Calculated properties

Crystal  Space group  System  Theory  Electron affinity [eV]
BaCuSb(11-20) surface  P6_3/mmc, no. 194  6.8 Å thin film  N12  2.71